Task: estimate the DD-RSH-CAM result for Rh on Ge's site in Ge4Se3S (space group P-1) (an ordered alloy, on the 2i site with 1 S + 2 Se neighbours at a mean 2.53 Å).
Answer: shortest Rh–Ge separation, defect charge -2 2.43 angstrom, distance of the Rh atom from the lattice site, charge -2 0.95 angstrom, shortest Rh–Ge separation, defect charge -3 2.39 angstrom and distance of the Rh atom from the lattice site, charge -3 0.95 angstrom